Simulation summary

PET-MAD scaled to r2SCAN, in a cluster expansion on structures that the potential relaxed and DFT didn't gives Ti5Ru6Sb3 (space group R3m) (pair: Sb Ti) (remark: or higher) a disordering temperature T_dis (DFT-scaled MLIP-CE) of 4000 K and an onset temperature of the fully disordered phase (DFT-scaled ML-potential cluster expansion) of 4000 K.
r²SCAN gives TiZn2 (space group Fd-3m) an E_f of -0.29 eV atom⁻¹.
r2SCAN+U, harmonic gives Li2CrO3 (space group Immm) a lowest optical phonon frequency at Γ from r2SCAN+U (negative if imaginary) of 234 cm^-1, a highest Γ-point phonon frequency without LO-TO splitting (r2SCAN+U) of 628 cm^-1, a lowest vibrational frequency among modes that double the unit cell (r2SCAN with Hubbard U, negative for an unstable mode) of 100 cm^-1, a largest imaginary phonon frequency (r2SCAN+U, reported as negative, 0 if none) of 0 cm^-1, a maximum phonon frequency (r2SCAN+U) of 684 cm^-1 and a r²SCAN+U mean phonon frequency ⟨ω⟩ of 396 cm^-1.
Boltzmann equation in PET-MAD, on a structure that the potential relaxed and DFT didn't gives K4CdP2 (space group R-3m) (temperature: 300) a relative weight of the Wigner coherence term in κ_lat at 300 K (BTE with an ML interatomic potential) of 12 %, a 4ph share of the total scattering rate of heat-carrying phonons at 300 K (phonon BTE with an ML potential) of 12 % and a phonon MFP at 50% of cumulative κ_L at 300 K from the Boltzmann transport equation with an MLIP of 15.9 nm.
r²SCAN gives BiSbTe2 (space group P3m1) a cell volume per atom of 35.0 Å3/atom.
r2SCAN+rVV10 predicts that Li2PtTe (space group Cmcm) has an E_f of -0.73 eV atom⁻¹.
phonons alone in r2SCAN, at 300 K gives La4SiTe3 (space group I4/mmm) a r2SCAN electron mean free path at 300 K of 8.3 nm.
PBEsol gives LiCaAg (space group Pnma) a calculated bandgap of 0.00 eV.
r2SCAN+rVV10, from the Fermi surface predicts that Mo4S8I (space group P2/m) has a mean plasma energy ħω_p of 2.31 eV.
r2SCAN+rVV10 gives KNa4I4Cl (space group I4/m) a calculated bandgap of 4.43 eV.
r²SCAN predicts that CoSCl8 (space group I212121) has a cell volume per atom of 25.7 Å3/atom.
r2SCAN+rVV10 predicts that L21 Pd2HfAl has a cell volume per atom of 16.1 Å3/atom.
PBEsol gives rock-salt ZrN (space group Fm-3m) a lowest Γ-point optical vibrational wavenumber of 501 cm^-1 and a highest Γ-point phonon frequency without LO–TO splitting of 501 cm^-1.
PBEsol gives SrPtAs (space group P63/mmc) (wavelength: 633, thickness: 10) a minimum plasma energy over polarizations of 1.62 eV, a photon-energy span of the optically clear window above the lowest-lying plasmon mode of 0.00 eV, a R at 633 nm of 61 %, a −ε_1/ε_2 at 633 nm of 0.89, a lightness index L* of 75 and a CIELAB a* of 9.
PBEsol gives Hf2MoTc (space group Fm-3m) a phonon contribution to the resistivity at T = 300 K along the best-conducting axis of 14.27 micro-ohm cm, a resistivity anisotropy ρ_max/ρ_min of 1.00, a resistivity due to phonon scattering at 77 K, calculated with Ziman's formula of 2.39 micro-ohm cm, a temperature coefficient of the phonon-limited resistivity at 300 K of 0.36 % per K, a Drude scattering time τ at 300 K of 5.8 fs and a Drude plasma frequency ω_p from PBEsol of 7.69 eV.
optB86b-vdW predicts that tetragonal BiOCl (space group P4/nmm) has a crystal density of 7.68 g/cm3 and an energy above the lowest-energy combination of other phases of -144 meV atom⁻¹. Experiment gives it a density of 7.72 g/cm³ (tetragonal, 298 K).
HSE06 gives Ca3SnS4 (space group Pm-3m) a calculated bandgap of 0.34 eV.
PBEsol+DMFT at 600 K with a fixed double counting, paramagnetic predicts that ScFe2 (space group Fd-3m) (double counting: fixed, kelvin: 600) has a calculated paramagnetic-phase band gap from dynamical mean-field theory of 0.0 eV, a ratio of the DMFT effective mass to the band mass of 2.4, a Sommerfeld constant per formula unit calculated within DMFT of 39.2 mJ/(mol K²), a largest screened local moment along one axis from paramagnetic DMFT of 1.1 Bohr magnetons and a largest instantaneous local magnetic moment along one axis from DMFT of 2.07 Bohr magnetons.
r2SCAN, of the electrons alone, at long wavelengths predicts that Ca2CdSb2 (space group Cmc21) has a birefringence of 0.133 and an index of refraction (n) of 3.310.
r2SCAN+rVV10 predicts that CsTeSe (space group Cm) has a cell volume per atom of 40.9 Å3/atom.
r2SCAN+rVV10, for the best-conducting or the mean polarisation predicts that LiSc4Se5 (space group R-3m) has a lowest plasmon energy ħω_p (highest-conductivity or averaged polarization) of 1.78 eV.
r²SCAN gives HfTaH4 (space group P4/mmm) a crystal density of 12.38 g/cm3, an energy above the lowest-energy combination of other phases of 33 meV atom⁻¹, an energy of cohesion of 4.26 eV atom⁻¹ and a D(E_F) of 0.31 per eV per atom.
r2SCAN with spin-orbit coupling gives AuSbTe3 (space group R3m) a mean spin-splitting energy ⟨ΔE⟩ at E_F (r²SCAN) of 56 meV.
a calculation of effective masses (r2SCAN on HSE06+D3's structure, without spin-orbit coupling) predicts that TaNbO4Cl2 (space group Pm) has a maximum eigenvalue of the hole effective-mass tensor of 5.83 m0, an energy separation to the next band at the valence band maximum of 0.47 eV, a closest approach in energy of the next band to the lowest conduction band in the vicinity of the CBM of 0.49 eV and a minimum splitting between the top two valence bands near the VBM of 0.02 eV.
HSE06 predicts that CuBr (space group Cmcm) has a calculated lowest direct bandgap of 2.68 eV. Experimentally, CuBr (F-43m) has a band gap of 2.94 eV (298 K).
r²SCAN predicts that LiMoBeB3 (space group Pmm2) has a net spin moment of 0.00 μ_B/atom.
r²SCAN predicts that La6PbBiO2 (space group Fm-3m) has an E_f of -1.65 eV atom⁻¹.
HSE06 predicts that VMoO5(OH) (space group P1) has a calculated lowest direct bandgap of 2.90 eV.
r²SCAN gives ThRhP (space group I41md) a crystal density of 10.19 g/cm3, an energy above the lowest-energy combination of other phases of -35 meV atom⁻¹, an energy of cohesion of 6.36 eV atom⁻¹ and a D(E_F) of 0.55 per eV per atom.
r2SCAN+D4 predicts that LiBiS2 (space group P-3m1) has a calculated Kane energy parameter of the lowest vertical band-to-band transition of 0.22 eV and a calculated absorption onset offset E_onset − E_g of 0.55 eV.
HSE06 predicts that Cs2Ni3S4 (space group Fddd) has a calculated bandgap of 2.45 eV.
PBEsol predicts that cubic perovskite SrPdH3 has a logarithmically averaged phonon energy ħω_log of 67.1 meV and a λ × mean-squared phonon energy of 2220 meV².